r²SCAN predicts that monoclinic Al$_{5}$Co$_{2}$MnNiPt (Pm) has a D(E) averaged from about 0.2 eV below to about 0.2 eV above E$_{F}$ of 0.415 states/eV per atom, a spin polarization ratio near the Fermi energy of 1.92 % and a largest atomic spin magnetic moment of 1.940 μB.
GGA-PBEsol predicts that InGaO3 (R3c) (-0.8% biaxial strain in the (0001) plane) has a lattice strain perpendicular to the (0001) planes of 0.717 %.